Q: What does PBEsol+DMFT give for the manganese chromium selenide Mn<sub>4</sub>CrSe<sub>8</sub> (space group R-3m)?
A: The largest lasting moment of a d shell in the paramagnet is 4.144 μB and the largest instantaneous moment of a d shell is 4.229 μB.